## CsCu2Se3 (Cmcm)
r²SCAN results
mean atomic volume: 26.8 Å³/atom

## LaMnTeO6 (C2/c)
r²SCAN results
density: 5.67 g/cm3
decomposition energy ΔEd (compound minus competing phases): 2 meV atom⁻¹
cohesive energy: 5.16 eV atom⁻¹

## Pd2MnIn (Fm-3m)
r²SCAN results
mean atomic volume: 16.2 Å³/atom

## ZrPd2Zn (P63/mmc)
GGA-PBEsol results
total magnetic moment per atom: 0.00 μB/atom